We ran B2GP-PLYP-D3(BJ)//ωB97X-D3(BJ) on the gas-phase dissociative ionization e⁻ + HfCp2(OMe) → HfCp(OMe) + Cp⁺ + 2 e⁻ (remark: not checked against measurements) and found that its thermochemical threshold at 0 K is 12.72 eV. When C-doped monoclinic HfO2 (P21/c) with 12.5% of cation sites substituted (fully relaxed, single Hf28C4O64 SQS) is calculated with r2SCAN+rVV10, the monoclinic angle is 98.5 deg and the volume per cation site is 34.47 Å3. When an O atom (bonded to 4 In at 2.04 to 2.42 Å) in amorphous In-Zn oxide (In:Zn = 2:1) (defect-free, quenched sample 2) is calculated with HSE06 on r2SCAN geometries (remark: such values missed their lab check; a learned potential made the glass), the ¹⁷O quadrupolar coupling constant C_Q is -2.17 MHz. We ran PW6B95-D3(BJ)//ωB97X-D3(BJ) on the gas-phase silylation reaction ZrF4 + Si2H6 → Zr(SiH3)F3 + SiH3F (remark: not checked against measurements) and found that its enthalpy of activation at 298 K (singlet pathway, from separated reactants) is 125.1 kJ mol⁻¹. When the Mg_{Si}–O_{N} pair in beta-silicon nitride (most stable configuration of each charge state) is calculated with DD-r2SCAN (remark: the supercell may bias an open shell's anisotropy; not checked against measurements), the minimum principal component of the elastic dipole tensor for q = 0 (positive = expansive) is 10.9 eV, the middle principal value of the elastic dipole tensor Pij at q = 0 (positive = expands the crystal) is 12.6 eV and the largest principal value of the elastic dipole tensor in charge state 0 (positive for lattice expansion) is 15.2 eV. When the reaction O-H* + Ru(EtCp)2 → O-Ru(EtCp)* + EtCpH (Ru(EtCp)2 = bis(ethylcyclopentadienyl)ruthenium) on amorphous SiO2 with a methylated surface, used as a model of SiOCH, having 2.8 Si-CH3 and 1.4 OH per square nanometer (surface cell area 1.45 nm²) is calculated with optB88-vdW//r2SCAN+rVV10 (remark: r2SCAN+rVV10 missed its lab check on barriers; a higher saddle may lie on the way; one patch of a glass that a learned potential made; the slab may have a lower form), the barrier height measured from the adsorbed state is 1.91 eV and the apparent activation energy relative to the separated reactants is 0.81 eV. When gaseous CF3CF2CHF2⁻ (doublet, much stretched, anion of: 1,1,1,2,2,3,3-heptafluoropropane) is calculated with ωB97X-D3(BJ) (remark: the ion is at best metastable), the C-F distance (min.) is 1.346 Å, the C-H distance (min.) is 1.087 Å and the shortest C-C distance is 1.473 Å. We ran ωB97X-D3(BJ) on the gas-phase silylation reaction IrCl(CO)3 + Si2H6 → Ir(SiH3)(CO)3 + SiH3Cl and found that its new Ir–Si bond length in the first product is 2.44 Å, its MBO(Ir–Si) for the new bond in the first product is 0.73, its first product's Hirshfeld charge on iridium is -0.10 e, its Si-Cl distance (new bond, second product) is 2.05 Å, its Mayer bond order of the new Si-Cl bond in the second product is 1.13 and its q_Hirshfeld(Si) in product 2 is 0.34 e.